Calculated properties

Q: What does HSE06 give for alpha-SrUO4?
A: The calculated Eg is 3.55 eV.